[optB88-vdW//rev-vdW-DF2] reaction MoCp(CO)2(NO)(g) + 1/6 (CH3)3CNH2(g) → Mo(s) + 1/6 CH3C(CH2)CH3(g) + 11/8 CH2CHCCH(g) + 3/2 CO2(g) + 7/12 N2(g) (remark: this method missed its lab check, putting depositions too far uphill): electronic reaction energy = 1.75 eV, reaction free energy with each gas at 1 bar (200 °C) = -0.27 eV, reaction free energy with each gas at 1 bar (300 °C) = -0.66 eV, reaction free energy with each gas at 1 bar (400 °C) = -1.05 eV
[HSE06 ΔSCF on r²SCAN+rVV10 geometries] monoclinic HfO2(-111) hydroxylated to 2.3 bridged and 2.3 terminal OH groups/nm², N atom (bonded to 2 C and Hf; one of 2 alike) of intact adsorbed Hf(NMe2)4, 0.76 nm⁻² coverage (remark: not checked against measurements; at best metastable, as a reacted form is lower): core-level N 1s binding-energy shift (relative to N bonded to 2 C and Hf in gaseous Hf(NMe2)4) = -0.36 eV
[LAK on r²SCAN geometries] amorphous-phase InGaZnO4, O atom (bonded to 2 Ga and 1 Zn; 3.49 Å from the defect) at an O vacancy holding one H (charge +1; as H on metal; the missing O was bonded to 1 In and 3 Zn; nearest metals Zn at 1.8 Å, Zn at 2.0 Å, In at 2.2 Å, Zn at 2.6 Å and Ga at 3.3 Å) (remark: such values missed their lab check; a learned potential made the glass): quadrupole coupling C_Q of ¹⁷O = 4.54 MHz
[transition-state theory on rev-vdW-DF2//r²SCAN+rVV10] SiO2(101) (α-cristobalite, 4.9 single SiOH/nm²), aniline adsorbed, lateral cell area: 1.63 nm² (remark: not checked against measurements): Arrhenius activation energy of molecular desorption (250 °C) = 0.66 eV, log10 of the rate constant of molecular desorption in s⁻¹ (150 °C) = 9.5, log10 of the rate constant of molecular desorption in s⁻¹ (250 °C) = 11.0, log10 of the rate constant of molecular desorption in s⁻¹ (350 °C) = 12.0, log10 of the rate constant of molecular desorption in s⁻¹ (450 °C) = 12.7
[r²SCAN] Ru [P63/mmc], unsupported 2.99-nm-thick nanosheet with (0001) faces, made, 14 layers of atoms, upper face decorated with ordered oxygen adatoms at an areal density of 7.9 nm⁻²: relaxed interlayer spacing (layers 1 and 2 from the top) = 2.118 Å, relaxed interlayer spacing (layers 2 and 3 from the top) = 2.149 Å, relaxed interlayer spacing (layers 3 and 4 from the top) = 2.136 Å
[rev-vdW-DF2//r²SCAN+rVV10] amorphous Si3N4 slab bearing 4.3 NH2 and 4.3 NH per square nanometer of surface, etch step (*N)2(*NH)Si(NH2) + H2O(g) → (*N)2(*NH)Si(OH) + NH3(g) (H2O replacing NH2), initial coordination shell of the reacting Si: 4 N at 1.71, 1.71, 1.81 and 1.85 Å, scissile bond 1.71 Å, supercell area 1.16 nm² (remark: not checked against measurements; one patch of a glass that a learned potential made; one site of one small amorphous model; the surface is metastable, as it has a lower form): adsorption energy before reaction (negative if bound) = -0.44 eV, reaction energy (from the separated reactants to the separated products, at the best site found) = -0.61 eV
[RPBE] Al adatom on Al/Mo-terminated A15 Mo3Al(211), most stable termination, unreconstructed (remark: not checked against measurements; this ideal face wouldn't be stable in equilibrium): effective formation energy (against the bulk, stoichiometric crystal at 300 °C) = -0.32 eV
[ωB97M-V/SMD//B3LYP-D4 with no outer waters] the aqueous conversion of [In(C4H5O6)(H2O)5]²⁺ (octahedral, singlet, ligand bound by 1 carboxyl O, protonated at alcohol O ×2 and carboxyl O) to [In(C4H5O6)(H2O)4]²⁺ (octahedral, singlet, ligand bound by 1 alcohol OH and 1 carboxyl O, protonated at alcohol O, carboxyl O and coordinated alcohol O), balanced by liquid water; ligand, in any protonation state: L-tartrate (remark: not checked against measurements): standard Gibbs energy change at 25 °C = 3.6 kJ/mol
[scalar-relativistic PBE0] isolated Cd⁰–Hg⁰ atom pair, lowest electronic state found, relative to the separated-atom limit (remark: not checked against measurements): interaction energy (0.9 Å apart) = 503.5 eV, interaction energy (1 Å apart) = 323.1 eV, interaction energy (1.1 Å apart) = 210.4 eV, interaction energy (1.2 Å apart) = 139.2 eV, interaction energy (1.3 Å apart) = 93.06 eV, interaction energy (1.4 Å apart) = 61.91 eV
[RPBE on r²SCAN geometries] TiN [Fm-3m], Ti-site Ta at the energy barrier top for 1/2[1-10] shear on (110) (remark: not checked against measurements): segregation energy (on the site nearest the fault plane, negative if bound) = -0.101 eV
[r²SCAN on r²SCAN+rVV10 geometries] vitreous Al2O3, reaction Al-O + H2 → Al-H + H-O of one molecule with one Al-O bond, single reaction site picked for a low TS: breaking bond 1.72 Å, first shell of attacked Al 4 O, first shell of leaving O 3 Al, angles to the bond at leaving atom 127° and 148° (remark: the same calculation in r2SCAN+rVV10 missed its lab check on reaction energies; a learned potential made the glass; other bonds change too; the search is unsure in glasses with a metal; the attacked bond doesn't fully break; includes a lasting rearrangement of the glass): reaction energy (from the free gas and the empty glass, negative if favourable) = 0.84 eV
[r²SCAN-D4//ωB97X-D3(BJ)] gas-phase ion-pair formation e⁻ + Si(vinyl)Cl2 → SiCl2⁻ + C2H3⁺ + e⁻ (remark: not checked against measurements): thermochemical threshold energy at 0 K = 9.88 eV
[PBEsol on HSE06 geometries] c-Si, B_i, charge 0, spin 1/2, about Cs symmetry, nucleus: Si with 1 B at 2.02 Å and 3 Si at 2.35 to 2.38 Å, 2.02 Å from the atom with the most spin (remark: this charge is never the stable one): net spin on the atom (in its Voronoi cell) = 0.015 electrons
[B2GP-PLYP-D3(BJ)//ωB97X-D3(BJ)] gas-phase dissociative attachment (e + MgI(NH2) → NH2⁻ + MgI) (remark: not checked against measurements): thermochemical threshold energy at 0 K = 2.80 eV
[PBE0-D3(BJ)//ωB97X-D3(BJ)] gaseous Co(SiCl3)(CO)3, name: tricarbonyl(trichlorosilyl)cobalt (remark: not checked against measurements): vertical electron affinity = 1.28 eV
[r²SCAN] amorphous ternary oxide containing indium and gallium in a mole ratio of 3 to 1, O atom (bonded to 2 In and 2 Ga; 2.67 Å from the defect) at interstitial H (charge -1; as H on metal; nearest metals In at 1.7 Å, Ga at 2.3 Å, In at 3.0 Å, Ga at 3.2 Å and Ga at 3.2 Å) (remark: such values missed their lab check; a learned potential made the glass; the structure isn't a minimum in HSE06; usually not the lowest form at this charge; includes a lasting rearrangement of the glass): quadrupole coupling C_Q of ¹⁷O = -2.68 MHz, field-gradient asymmetry η = 0.37
[scalar-relativistic r²SCAN] an isolated pair of neutral K and Pd atoms, lowest electronic state found, the interaction energy over the bare nuclei's repulsion (remark: not checked against measurements): screening function (0.25 Å apart) = 0.182, screening function (0.3 Å apart) = 0.146, screening function (0.35 Å apart) = 0.116, screening function (0.4 Å apart) = 0.0923, screening function (0.45 Å apart) = 0.0748, screening function (0.5 Å apart) = 0.0615
[RPBE on r²SCAN geometries] Ta2N [P-31m], nickel diffusion via vacancies, Ta-substitutional, in a pair with V_Ta, rich limits at Δμ_i = 0 or zero vacancy formation energy, whichever is reached first, without other compounds (remark: the same calculation in r2SCAN missed its lab check; diffusion in real samples may be far faster): activation energy of diffusion with equilibrium vacancies (Ta-rich) = 5.00 eV, activation energy of diffusion with equilibrium vacancies (N-rich) = 3.83 eV
[r²SCAN] coincidence interface of Mo(110) with O-terminated α-quartz SiO2(0001), 17:6 surface unit cells, twist angle 4.7°, in-plane strain in SiO2 of -0.9% and -4.3% (remark: this method missed its lab check; an idealized interface; the partner is strained, as a thick film wouldn't be; the partner has distorted; the bare oxygen-rich face may have a lower form): work of adhesion = 6.02 J/m², work of separation (each face keeping its interfacial atoms) = 6.05 J/m²
[r²SCAN+rVV10//rev-vdW-DF2] the reaction Al(CH3)2I* → Al(CH3)2* + I* on Al-terminated Al3Ti(110) (remark: this method puts whole depositions too far uphill; an adsorbate has partly split): reaction energy (each species adsorbed separately) = -0.12 eV
[optB88-vdW//r²SCAN+rVV10] amorphous WO3 with an OH density of 4.1 nm⁻², as a model of native W oxide, reaction O-H* + MoO2Cl2 → O-MoO2Cl* + HCl at a full inhibitor layer of ethanol (bound by EtOH + OH* → C2H5O* + H2O; 3.4 per nm²), less one molecule per cell,, lateral cell area: 1.46 nm² (remark: not checked against measurements; from a constrained structure, not a true saddle; one patch of a glass that a learned potential made): transition-state energy (relative to the separated reactants) = -0.11 eV, activation barrier (from the adsorbed state) = 0.66 eV, shift of the transition-state energy by the inhibitor (inhibited less uninhibited surface, each at its best site) = 0.16 eV
[harmonic transition-state theory on optB88-vdW//rev-vdW-DF2] reaction AlH3(N(CH3)3)* → AlH3* + N(CH3)3* on Al/Ni-terminated NiAl(110) precovered with 22.4 Ni per nm², simulation cell of 0.94 nm² in the surface plane (remark: the same calculation in rev-vdW-DF2 missed its lab check on clean surfaces' barriers; a bond is so stretched that an adsorbate may be little more than its pieces; an adsorbed state may be short-lived; it may split as it lands; the barrier may be far too high, as the path may not begin at the reactant's lowest pose; only an estimate, as no saddle converged; may be too fast, as any rise to the separated fragments isn't counted): log10 of the forward rate constant in s⁻¹ (200 °C) = 3.0, log10 of the forward rate constant in s⁻¹ (300 °C) = 4.8, log10 of the forward rate constant in s⁻¹ (400 °C) = 6.0
[ωB97M(2)//PBE0-D3(BJ)] gas-phase reaction TiH(OtBu)3 → Ti(OtBu)2 + tBuOH (remark: not checked against measurements; the saddle lies below the separated products; the program warned about an electronic state; the products need a change of spin): activation enthalpy at 298 K (one step) = 241.1 kJ/mol
[optB88-vdW//r²SCAN+rVV10] clean copper (111) surface, reaction HfCl4 → HfCl3* + Cl* at a full inhibitor layer of butylamine (bound by BuNH2 → C4H10N* + ½ H2; 6.1 per nm²), lateral cell area: 1.48 nm² (remark: not checked against measurements; a product has no bond to the surface, and might desorb; includes a rearrangement of the surface; the inhibitors move aside, over an unknown barrier): reaction energy (from the separated reactants to the adsorbed products) = -0.99 eV
[r²SCAN on r²SCAN+rVV10 geometries] silicon (amorphous, hydrogenated, 10 at.% H, cell formula H12Si108), reaction Si-Si + H2O → Si-OH + H-Si of one molecule with one Si-Si bond, one typical site, d(Si–Si) = 2.35 Å, attacked Si bound to 4 Si, leaving Si to 4 Si, ∠(attacked–leaving–neighbor) = 98°, 100°, 102° (remark: the same calculation in r2SCAN+rVV10 missed its lab check on reaction energies; a learned potential made the glass; some cells of the glass have a lower form): reaction energy (from the free gas and the empty glass, negative if favourable) = 0.80 eV
[ωB97M-V//ωB97X-D3(BJ)] gas-phase dissociative ionization e⁻ + La(iPr-fmd) → La + iPr-fmd⁺ (rearranged) + 2 e⁻, iPr-fmd: N,N'-diisopropylformamidinato (remark: not checked against measurements; a ground state's spin is unsure; an atom's spin-orbit lowering may be too small): thermochemical threshold energy at 0 K = 10.12 eV
[PBEsol] NbCoSi [Pnma], r2SCAN-relaxed structure, b < a < c: ballistic conductance per area (across the (001) plane) = 0.157 ×10¹⁵ S/m², ballistic conductance per area (across the (100) plane) = 0.136 ×10¹⁵ S/m², ballistic conductance per area (across the (010) plane) = 0.186 ×10¹⁵ S/m², ballistic conductance per area (across the (110) plane) = 0.173 ×10¹⁵ S/m², ballistic conductance per area (across the (101) plane) = 0.146 ×10¹⁵ S/m², ballistic conductance per area (across the (011) plane) = 0.183 ×10¹⁵ S/m²
[ωB97M-V/SMD//B3LYP-D4 with 12 explicit outer waters and a learned potential's vibrations] aqueous conversion of [Ge(C6H4O2)2(H2O)2] (octahedral, singlet, ligand bound by 4 phenolic O) to [Ge(C6H4O2)(C6H5O2)(OH)(H2O)2] (octahedral, singlet, ligand bound by 3 phenolic O, protonated at phenolic O), balanced by liquid water; ligand, in any protonation state: catecholate (remark: not checked against measurements; unsure by about 10 kJ/mol): standard Gibbs energy change at 25 °C = 43.0 kJ/mol
[HSE06 on r²SCAN geometries] amorphous In-Ga-Zn oxide (In:Ga:Zn = 1:4:1), O atom (bonded to 2 Ga and 1 Zn; 2.93 Å from the defect) at an O vacancy holding one H (charge +1; as H on metal; the missing O was bonded to 3 Ga; nearest metals Ga at 1.8 Å, Ga at 2.3 Å, Ga at 2.8 Å, Ga at 3.0 Å and Ga at 3.1 Å) (remark: such values missed their lab check; a learned potential made the glass): quadrupole coupling C_Q of ¹⁷O = 4.00 MHz
[ωB97M-V//ωB97X-D3(BJ)] fragmentation of an isolated CoH(CO)2 molecule into CoH(CO)⁻ and CO upon electron attachment (remark: not checked against measurements; the double hybrid and the other functionals disagree; spin-contaminated): thermochemical threshold energy at 0 K = -0.22 eV